Relaxed structures from a DFT study of Zn on Al's site at the As core of the 90° Shockley partial in AlAs (F-43m)

They can include metastable forms and reference structures, such as a clean host or a free molecule. Learned potentials proposed many of the starting structures, and made any amorphous part.

The defect in the dipole's cell (Al287As288Zn, charge -1), relaxed in r2SCAN:
576
Lattice="19.6482 -19.728 0.0167 22.0094 19.728 -0.0284 0 0 16.0645" pbc="T T T"
Al 22.732 -16.022 0.011
As 15.679 -13.556 0.01
Al 18.005 -12.733 0.01
As 10.993 -10.258 0.022
As 17.978 -10.27 0.007
Al 20.302 -9.449 0.005
As 20.341 -6.989 0.006
As 27.23 -7.001 0.002
Al 22.661 -6.159 0.002
Al 29.537 -6.204 0.022
Al 8.611 -6.122 0.017
As 8.518 -3.666 0.017
As 22.793 -3.703 0
As 29.593 -3.743 0.017
Al 3.813 -2.861 0.009
Al 18.216 -2.869 0.001
As 18.585 -0.428 -0.006
Al 1.098 0.418 0.013
Al 7.93 0.403 0.037
As 35.469 2.834 0.011
As 21.206 2.872 -0.004
Al 23.543 3.705 -0.005
Al 37.792 3.709 -0.014
Al 16.693 3.753 -0.001
As 30.661 6.128 0.038
As 16.758 6.196 0.007
As 23.643 6.169 0
Al 19.055 6.998 0.001
Al 25.973 6.989 0.005
Al 32.989 6.98 0.005
As 12.155 9.418 -0.01
As 19.069 9.451 0.006
As 26.001 9.456 0.001
Al 14.457 10.214 0.028
Al 21.37 10.281 -0.003
Al 28.328 10.283 0.012
As 21.324 12.742 -0.008
As 28.3 12.749 -0.006
Al 16.717 13.481 -0.003
Al 23.631 13.569 -0.012
As 23.511 16.028 -0.024
Al 18.879 16.829 -0.023
As 3.435 -0.415 0.071
Al 30.605 3.64 0.1
As 14.428 12.661 0.074
Al 31.906 -3.017 0.228
Al 13.979 0.613 0.25
As 32.464 -0.608 0.739
Al 11.654 0.604 1.359
As 34.768 -0.618 1.746
As 12.261 -3.574 1.858
As 28.841 -0.467 1.933
Al 24.386 0.412 1.908
As 10.97 2.93 1.92
As 16.975 -16.842 2.012
Al 19.289 -16.014 2.017
As 19.174 -13.556 2.015
As 26.066 -13.526 1.99
Al 14.475 -12.761 2.02
Al 21.486 -12.735 2.014
As 14.476 -10.277 2.014
As 21.453 -10.276 2.011
As 28.337 -10.279 1.997
Al 30.652 -9.524 2.009
Al 9.829 -9.395 2.034
Al 16.813 -9.447 2.017
Al 23.761 -9.445 2.011
As 30.641 -7.091 2.014
As 16.858 -6.978 2.021
As 23.793 -6.99 2.009
As 9.843 -6.902 2.023
Al 19.197 -6.159 2.015
Al 26.103 -6.173 2.006
Al 12.194 -6.058 1.953
As 5.03 -3.667 2.026
As 19.333 -3.697 2.02
As 26.204 -3.717 1.995
Al 35.141 -3.048 2.015
Al 21.675 -2.858 2.002
Al 28.51 -2.9 2.023
Al 14.706 -2.816 1.986
As 22.023 -0.41 1.992
Al 17.551 0.406 2.033
Al 39.317 0.433 1.969
As 4.226 2.87 1.998
As 17.774 2.867 2.007
As 24.711 2.871 1.991
Al 34.179 3.582 2.02
Al 20.079 3.7 2.007
Al 27.084 3.684 1.978
Al 6.49 3.755 1.962
Al 13.238 3.791 1.97
As 34.148 6.083 2.002
As 13.298 6.227 2.005
As 20.184 6.161 2.009
As 27.142 6.16 2.015
Al 8.715 7.01 1.957
Al 15.607 6.983 2.014
Al 22.495 6.996 2.007
Al 29.487 6.966 2.047
As 15.614 9.428 2.031
As 22.525 9.461 2.007
As 29.517 9.454 2.022
Al 17.909 10.25 2.015
Al 24.841 10.291 2.008
As 17.867 12.704 2.015
As 24.81 12.757 2
Al 20.156 13.546 2.001
Al 27.132 13.596 2.004
As 20.036 16.006 1.986
Al 22.323 16.85 1.982
As 21.986 19.305 1.984
Al 32.929 -6.307 2.123
Al 7.357 -2.79 2.059
As 15.274 -0.422 2.064
Al 4.643 0.424 2.054
As 31.758 2.775 2.148
As 7.022 -0.341 2.178
As 32.885 -3.871 2.264
Al 31.046 0.398 2.476
As 11.796 -0.388 3.676
Al 11.204 -2.759 3.928
As 38.111 -0.423 3.918
Al 27.721 0.398 3.882
Al 35.73 0.415 3.88
Al 9.867 3.782 3.949
As 20.441 -16.851 4.023
Al 22.744 -16.023 4.026
As 15.677 -13.565 4.022
As 22.63 -13.567 4.021
Al 18.004 -12.739 4.022
Al 24.929 -12.742 4.014
As 10.992 -10.273 4.035
As 17.981 -10.277 4.02
As 24.886 -10.291 4.016
Al 20.304 -9.453 4.019
Al 27.189 -9.494 4.008
Al 13.316 -9.4 4.014
As 27.186 -7.057 4.014
As 20.347 -6.993 4.017
As 13.339 -6.909 3.994
Al 29.502 -6.342 4.026
Al 22.664 -6.159 4.013
Al 15.7 -6.122 4.026
Al 8.685 -6.004 4.034
As 29.488 -3.927 4.008
As 36.281 -3.774 4.044
As 15.805 -3.656 4.036
As 22.793 -3.701 4.009
As 8.714 -3.488 4.039
Al 3.792 -2.871 4.024
Al 18.19 -2.852 4.024
Al 25.114 -2.873 3.998
As 3.442 -0.419 4.016
As 25.406 -0.419 3.973
Al 1.122 0.423 3.997
Al 14.095 0.39 4.038
Al 20.924 0.419 4.026
As 28.213 2.836 4.029
As 14.328 2.862 3.964
As 21.218 2.874 4.012
As 35.448 2.859 4.005
As 7.565 3.013 3.997
Al 16.627 3.683 4.006
Al 23.553 3.704 3.995
Al 37.789 3.7 3.985
As 16.725 6.143 4.02
As 9.859 6.228 3.959
As 23.654 6.173 4.011
Al 12.157 7.012 4.007
Al 19.029 6.968 4.015
Al 25.982 7.006 4.014
Al 32.988 6.961 4.017
As 12.15 9.448 4.016
As 19.056 9.426 4.018
As 26.023 9.48 4.015
Al 14.464 10.204 4.046
Al 21.357 10.266 4.015
Al 28.355 10.324 4.021
As 21.315 12.728 4.009
As 28.361 12.812 4.008
Al 16.719 13.496 4.031
Al 23.621 13.559 4.005
As 23.496 16.018 3.992
Al 18.876 16.85 3.984
As 18.581 -0.411 4.082
Al 30.616 3.62 4.143
As 30.648 6.109 4.08
As 14.447 12.639 4.088
Al 31.694 -3.045 4.271
Al 8.046 0.613 4.271
As 31.19 -0.628 4.811
Al 10.367 0.602 5.382
As 28.879 -0.619 5.787
As 34.808 -0.482 5.925
Al 39.297 0.421 5.935
As 10.981 2.935 5.936
As 16.955 -16.852 6.024
Al 19.277 -16.024 6.03
As 19.165 -13.564 6.032
As 26.063 -13.525 6.037
Al 14.511 -12.722 6.031
Al 21.48 -12.743 6.03
As 14.492 -10.251 6.019
As 21.445 -10.284 6.029
As 28.339 -10.279 6.018
Al 23.753 -9.457 6.022
Al 30.65 -9.509 6.044
Al 9.829 -9.401 6.042
Al 16.827 -9.438 6.027
As 16.871 -6.977 6.021
As 23.777 -7.003 6.025
As 9.842 -6.908 6.038
Al 19.207 -6.159 6.024
Al 26.088 -6.211 6.024
Al 12.191 -6.059 6.022
As 26.16 -3.761 6.021
As 5.007 -3.699 6.024
As 19.345 -3.702 6.02
As 12.25 -3.572 6.023
Al 28.471 -3.039 6.005
Al 21.685 -2.864 6.02
Al 35.122 -2.947 6.035
Al 7.321 -2.807 6.029
As 22.044 -0.417 6.028
Al 24.366 0.437 5.999
As 4.216 2.876 6.024
As 17.75 2.864 6.02
As 24.685 2.888 6.02
Al 13.27 3.722 5.981
Al 20.068 3.69 6.015
Al 27.041 3.701 6.013
Al 6.49 3.754 6.03
As 13.292 6.175 6.001
As 20.176 6.155 6.023
As 27.134 6.169 6.029
As 34.196 6.162 6.025
Al 8.717 7.004 5.98
Al 15.596 6.966 6.029
Al 22.49 6.985 6.018
As 22.52 9.45 6.021
As 29.511 9.466 6.035
Al 17.909 10.234 6.027
Al 24.836 10.279 6.021
As 17.876 12.686 6.026
As 24.8 12.742 6.013
Al 20.157 13.551 6.014
Al 27.12 13.573 6.01
As 20.036 16.015 5.995
Al 22.325 16.858 5.998
As 22.001 19.317 5.973
As 30.642 -7.072 6.054
Al 32.942 -6.305 6.109
Al 14.666 -2.794 6.063
As 6.748 -0.408 6.103
Al 4.474 0.414 6.062
Al 17.382 0.416 6.074
Al 34.27 3.695 6.05
Al 29.476 6.984 6.063
As 15.61 9.414 6.05
As 32.909 -3.866 6.193
As 14.994 -0.348 6.186
As 31.943 2.832 6.172
Al 32.591 0.45 6.489
As 10.221 -0.405 7.681
Al 10.838 -2.785 7.936
Al 27.951 0.417 7.916
Al 35.959 0.396 7.887
As 20.431 -16.853 8.04
Al 22.732 -16.023 8.044
As 15.679 -13.556 8.042
As 22.633 -13.561 8.039
Al 18.006 -12.732 8.042
Al 24.923 -12.7 8.031
As 17.979 -10.269 8.04
As 24.898 -10.251 8.032
Al 27.21 -9.456 8.026
Al 13.325 -9.426 8.032
Al 20.304 -9.448 8.038
As 13.369 -6.952 8.009
As 20.344 -6.986 8.038
As 27.23 -7.003 8.035
Al 22.665 -6.157 8.035
Al 8.611 -6.123 8.049
Al 15.72 -6.146 8.032
As 36.278 -3.8 8.022
As 8.517 -3.667 8.05
As 15.855 -3.691 8.027
As 22.798 -3.695 8.033
Al 3.813 -2.861 8.041
Al 18.217 -2.869 8.033
Al 25.124 -2.862 8.026
As 18.588 -0.427 8.027
As 25.564 -0.416 7.955
As 38.263 -0.435 7.974
Al 1.098 0.418 8.045
Al 20.909 0.421 8.016
As 35.472 2.832 8.042
As 7.628 2.878 8.011
As 21.203 2.875 8.028
As 28.245 2.861 8.006
As 14.407 3.012 8.016
Al 23.534 3.71 8.027
Al 37.796 3.709 8.018
Al 9.885 3.764 7.951
Al 16.692 3.754 8.031
As 9.855 6.207 7.982
As 16.757 6.197 8.039
As 23.64 6.172 8.032
Al 12.163 6.976 8.011
Al 19.054 6.999 8.033
Al 25.97 6.987 8.039
Al 32.988 6.973 8.036
As 12.157 9.415 8.022
As 19.068 9.452 8.038
As 26.001 9.453 8.034
Al 21.369 10.281 8.029
Al 28.328 10.28 8.044
As 21.323 12.742 8.024
As 28.299 12.747 8.027
Al 16.719 13.479 8.029
Al 23.63 13.57 8.021
As 23.51 16.029 8.008
Al 18.882 16.828 8.008
As 10.99 -10.264 8.055
Al 29.541 -6.22 8.056
As 29.605 -3.754 8.052
As 3.434 -0.415 8.103
Al 7.93 0.403 8.07
Al 30.635 3.632 8.131
As 30.652 6.118 8.07
Al 14.458 10.21 8.059
As 14.432 12.655 8.104
Al 31.921 -3.025 8.259
Al 13.978 0.613 8.282
As 32.48 -0.616 8.771
Al 11.652 0.605 9.391
As 34.779 -0.62 9.783
As 12.26 -3.575 9.89
As 16.975 -16.842 10.045
Al 19.289 -16.014 10.05
As 19.174 -13.556 10.048
As 26.065 -13.526 10.023
Al 21.486 -12.735 10.046
As 14.477 -10.277 10.046
As 21.453 -10.276 10.043
As 28.338 -10.28 10.03
Al 30.654 -9.53 10.042
Al 16.814 -9.446 10.049
Al 23.761 -9.446 10.043
As 30.644 -7.097 10.048
As 23.793 -6.99 10.042
Al 19.198 -6.158 10.048
Al 26.103 -6.18 10.041
Al 12.193 -6.059 9.985
As 26.202 -3.72 10.036
Al 35.149 -3.053 10.048
Al 21.679 -2.858 10.04
Al 14.705 -2.816 10.018
As 28.853 -0.473 9.972
As 22.032 -0.409 10.021
Al 24.389 0.425 9.979
Al 39.317 0.433 10.001
As 4.226 2.87 10.031
As 10.97 2.931 9.953
As 17.773 2.868 10.04
As 24.701 2.878 10.027
Al 20.078 3.702 10.042
Al 27.07 3.676 10.045
Al 6.49 3.755 9.995
Al 13.237 3.791 10.003
As 34.149 6.084 10.036
As 13.298 6.227 10.038
As 20.182 6.163 10.042
As 27.144 6.15 10.043
Al 8.715 7.009 9.989
Al 15.607 6.983 10.048
Al 22.492 6.996 10.043
As 22.524 9.461 10.04
Al 17.909 10.249 10.048
Al 24.84 10.292 10.039
As 17.867 12.704 10.048
As 24.809 12.758 10.032
Al 20.156 13.546 10.034
Al 27.131 13.596 10.036
As 20.036 16.006 10.019
Al 22.322 16.85 10.015
As 21.986 19.305 10.016
Al 14.477 -12.76 10.052
Al 9.829 -9.398 10.067
As 16.859 -6.977 10.053
As 9.842 -6.904 10.055
As 5.03 -3.668 10.058
As 19.336 -3.696 10.052
Al 28.511 -2.932 10.054
Al 7.357 -2.79 10.091
As 15.273 -0.422 10.094
Al 4.642 0.424 10.086
Al 17.549 0.407 10.064
Al 34.19 3.585 10.053
Al 29.488 6.961 10.085
As 15.613 9.427 10.065
As 29.516 9.45 10.054
Al 32.934 -6.316 10.152
As 7.022 -0.342 10.211
As 31.764 2.783 10.185
As 32.895 -3.882 10.291
Al 31.084 0.405 10.503
As 11.796 -0.388 11.707
Al 35.733 0.415 11.921
Al 24.929 -12.742 12.047
As 24.886 -10.291 12.048
Al 27.19 -9.494 12.041
Al 13.316 -9.4 12.047
As 27.187 -7.056 12.049
As 13.339 -6.909 12.026
Al 22.665 -6.158 12.049
As 29.495 -3.926 12.043
As 22.795 -3.701 12.045
Al 25.117 -2.872 12.047
Al 11.204 -2.759 11.96
As 3.441 -0.419 12.048
As 25.415 -0.419 12.021
As 38.113 -0.424 11.951
Al 1.121 0.423 12.03
Al 27.735 0.389 11.964
As 14.328 2.862 11.997
As 21.218 2.874 12.045
As 35.449 2.859 12.041
As 7.564 3.013 12.029
Al 16.627 3.683 12.039
Al 23.553 3.703 12.047
Al 37.79 3.7 12.019
Al 9.867 3.782 11.982
As 9.858 6.228 11.992
As 23.654 6.173 12.044
Al 12.157 7.012 12.041
Al 19.029 6.968 12.049
Al 25.982 7.005 12.047
As 26.024 9.48 12.042
Al 21.357 10.267 12.048
As 21.315 12.728 12.042
As 28.361 12.812 12.039
Al 23.62 13.559 12.037
As 23.496 16.018 12.025
Al 18.877 16.85 12.017
As 20.441 -16.85 12.056
Al 22.744 -16.023 12.059
As 15.677 -13.565 12.055
As 22.63 -13.567 12.054
Al 18.005 -12.739 12.054
As 10.992 -10.274 12.067
As 17.982 -10.276 12.052
Al 20.305 -9.453 12.051
As 20.348 -6.993 12.05
Al 29.503 -6.34 12.055
Al 15.699 -6.122 12.059
Al 8.685 -6.004 12.066
As 36.282 -3.775 12.081
As 15.804 -3.656 12.068
As 8.714 -3.488 12.07
Al 3.792 -2.871 12.056
Al 18.189 -2.852 12.056
As 18.58 -0.411 12.11
Al 14.094 0.39 12.07
Al 20.923 0.42 12.06
As 28.214 2.833 12.072
As 16.725 6.143 12.053
As 30.648 6.108 12.115
Al 32.987 6.961 12.052
As 12.15 9.448 12.051
As 19.056 9.427 12.051
Al 14.464 10.204 12.08
Al 28.355 10.323 12.053
As 14.447 12.639 12.123
Al 16.719 13.496 12.065
Al 30.615 3.619 12.187
Al 31.705 -3.048 12.29
Al 8.046 0.613 12.303
As 31.198 -0.639 12.802
Al 10.368 0.602 13.414
As 28.93 -0.592 13.838
Al 28.478 -2.991 14.028
As 34.807 -0.481 13.963
Al 39.297 0.421 13.969
As 10.981 2.935 13.968
Al 13.27 3.722 14.013
As 13.293 6.175 14.034
Al 8.717 7.005 14.012
As 24.8 12.741 14.044
Al 20.157 13.551 14.047
Al 27.12 13.574 14.042
As 20.036 16.015 14.029
Al 22.324 16.858 14.031
As 22.001 19.317 14.005
As 16.955 -16.851 14.057
Al 19.276 -16.024 14.062
As 19.165 -13.564 14.065
As 26.063 -13.525 14.07
Al 14.51 -12.722 14.063
Al 21.48 -12.743 14.063
As 14.492 -10.251 14.051
As 21.446 -10.283 14.062
As 28.339 -10.278 14.051
Al 23.754 -9.454 14.054
Al 30.648 -9.504 14.077
Al 9.83 -9.399 14.074
Al 16.827 -9.439 14.059
As 30.64 -7.067 14.088
As 16.87 -6.977 14.053
As 23.781 -7.001 14.058
As 9.842 -6.906 14.07
Al 32.939 -6.299 14.142
Al 19.206 -6.159 14.057
Al 26.091 -6.2 14.058
Al 12.191 -6.058 14.054
As 26.171 -3.753 14.061
As 5.007 -3.699 14.056
As 19.342 -3.703 14.052
As 12.251 -3.571 14.055
Al 21.682 -2.864 14.056
Al 35.119 -2.945 14.069
Al 7.321 -2.807 14.062
Al 14.666 -2.794 14.095
As 6.748 -0.408 14.135
As 22.037 -0.419 14.054
Al 4.475 0.415 14.095
Al 17.382 0.416 14.105
Al 24.367 0.423 14.065
As 4.216 2.876 14.057
As 17.75 2.863 14.052
As 24.696 2.88 14.056
Al 20.069 3.689 14.05
Al 27.056 3.704 14.077
Al 34.262 3.693 14.084
Al 6.49 3.755 14.062
As 20.177 6.154 14.055
As 27.134 6.176 14.056
As 34.196 6.161 14.059
Al 15.596 6.967 14.063
Al 22.492 6.985 14.053
Al 29.475 6.987 14.1
As 15.61 9.415 14.085
As 22.521 9.45 14.053
As 29.512 9.469 14.067
Al 17.909 10.234 14.06
Al 24.838 10.278 14.052
As 17.876 12.686 14.06
As 32.904 -3.86 14.228
As 14.995 -0.348 14.217
As 31.937 2.831 14.21
Al 32.578 0.443 14.502
As 10.221 -0.405 15.713
Al 35.956 0.399 15.921
As 13.369 -6.95 16.041
Al 10.838 -2.784 15.969
As 25.566 -0.43 15.989
As 38.262 -0.434 16.008
Al 20.908 0.418 16.047
Zn 27.935 0.452 15.954
As 7.628 2.878 16.043
As 28.254 2.872 16.04
As 14.407 3.012 16.048
Al 9.885 3.765 15.983
As 9.855 6.208 16.015
Al 12.162 6.979 16.043
As 20.431 -16.853 16.073
As 22.633 -13.561 16.071
Al 24.923 -12.699 16.063
As 24.899 -10.251 16.064
Al 27.21 -9.453 16.058
Al 13.327 -9.423 16.064
Al 15.72 -6.146 16.064
As 36.274 -3.799 16.056
As 15.854 -3.69 16.06
Al 25.11 -2.84 16.056
